Calculated properties

| Crystal | Symmetry | Functional | Atomic volume [A^3/atom] |
|---|---|---|---|
| RhW | #123 | PBEsol | 14.5 |